Simulation summary

r2SCAN meta-GGA run on ZrO2 (No. 137), tetragonal phase, tensile loading in the [110] direction, all other stress components relaxed finished: strain energy (at 1% tensile strain) = 1.5 meV/atom, strain energy (at 2.5% tensile strain) = 9.2 meV/atom